First-principles data

non-crystalline In-Ga oxide of metal composition In:Ga = 1:1, O atom (bonded to 2 In and 1 Ga; 3.41 Å from the defect) at an O vacancy with one H 3.3 Å away (charge -1; as H on metal; the missing O was bonded to 1 In and 2 Ga; the metals nearest to the vacant site are In at 1.5 Å, Ga at 1.7 Å, Ga at 2.7 Å, Ga at 3.5 Å and In at 3.7 Å) by LAK on r²SCAN geometries (remark: such values missed their lab check; a learned potential made the glass; metals trap two of the electrons, and in HSE06 such forms are almost never as stable as charge +1) -> quadrupole coupling C_Q of ¹⁷O 5.06 MHz
amorphous indium gallium zinc oxide with an atomic ratio of In:Ga:Zn = 2:3:1, O atom (bonded to 2 In, 1 Ga and 1 Zn; 3.13 Å from the defect) at interstitial H (charge +1; as a hydroxyl; nearest metals Ga at 2.4 Å, Ga at 2.5 Å, Ga at 3.2 Å, Ga at 3.2 Å and In at 3.5 Å) by HSE06 on r²SCAN geometries (remark: such values missed their lab check; a learned potential made the glass; includes a lasting rearrangement of the glass) -> quadrupole coupling C_Q of ¹⁷O -3.25 MHz
amorphous indium gallium zinc oxide with an atomic ratio of In:Ga:Zn = 2:1:3, O atom (bonded to 1 In, 1 Ga and 1 Zn; 3.95 Å from the defect) at an O vacancy holding one H (charge -1; as H on metal; the missing O was bonded to 2 In and 2 Zn; nearest metals In at 2.2 Å, In at 2.3 Å, Zn at 2.4 Å, Ga at 2.9 Å and Zn at 3.0 Å) by r2SCAN meta-GGA (remark: such values missed their lab check; a learned potential made the glass; it may ionize in a larger cell; metals trap two of the electrons, and in HSE06 such forms are almost never as stable as charge +1) -> quadrupole coupling C_Q of ¹⁷O 4.73 MHz, field-gradient asymmetry η 0.60
amorphous indium gallium zinc oxide with an atomic ratio of In:Ga:Zn = 3:2:1, O atom (neighbours Ga at 1.80 Å (which has 4 O), In at 2.15 Å (6 O), In at 2.22 Å (6 O); 2.6 Å from the defect) at an O vacancy (charge 0; the missing O was bonded to 1 In, 2 Ga and 1 Zn; nearest metals Ga at 1.8 Å, In at 1.8 Å, Zn at 2.5 Å, Ga at 2.5 Å and Ga at 3.5 Å) by r2SCAN meta-GGA (remark: such values missed their lab check; a learned potential made the glass) -> quadrupole coupling C_Q of ¹⁷O 5.44 MHz, field-gradient asymmetry η 0.84
amorphous indium gallium zinc oxide with an atomic ratio of In:Ga:Zn = 3:1:2, O atom (bonded to 2 In and 1 Zn; 3.12 Å from the defect) at an O vacancy holding two H (charge +2; as one H on metal and a hydroxyl; the missing O was bonded to 4 In; nearest metals In at 2.1 Å, In at 2.3 Å, In at 2.3 Å, In at 2.6 Å and Ga at 3.5 Å) by HSE06 on r²SCAN geometries (remark: such values missed their lab check; a learned potential made the glass) -> quadrupole coupling C_Q of ¹⁷O 4.91 MHz
non-crystalline In-Ga oxide of metal composition In:Ga = 1:2, O atom (bonded to 1 In and 2 Ga; 3.73 Å from the defect) at an O vacancy holding two H (charge +2; as one H on metal and a hydroxyl; the missing O was bonded to 3 Ga; nearest metals Ga at 2.0 Å, Ga at 2.1 Å, Ga at 2.3 Å, Ga at 2.8 Å and Ga at 3.1 Å) by r2SCAN meta-GGA (remark: such values missed their lab check; a learned potential made the glass) -> quadrupole coupling C_Q of ¹⁷O 5.12 MHz, field-gradient asymmetry η 0.35
amorphous InGaZnO4, O atom (bonded to 1 Ga and 3 Zn; 2.88 Å from the defect) at an O vacancy with one H 2.3 Å away (charge +1; as H on metal; the missing O was bonded to 1 In, 1 Ga and 2 Zn; the metals nearest to the vacant site are Ga at 2.0 Å, Zn at 2.2 Å, Zn at 2.4 Å, In at 3.0 Å and Ga at 3.1 Å) by HSE06 on r²SCAN geometries (remark: such values missed their lab check; a learned potential made the glass) -> quadrupole coupling C_Q of ¹⁷O 1.53 MHz
non-crystalline Ga-Zn oxide of metal composition Ga:Zn = 1:1, O atom (bonded to 3 Ga; 3.84 Å from the defect) at interstitial H (charge -1; as H on metal; nearest metals Zn at 1.7 Å, Ga at 1.8 Å, Zn at 3.1 Å, Zn at 3.2 Å and Ga at 3.2 Å) by HSE06 on r²SCAN geometries (remark: such values missed their lab check; a learned potential made the glass; usually not the lowest form at this charge) -> quadrupole coupling C_Q of ¹⁷O 5.36 MHz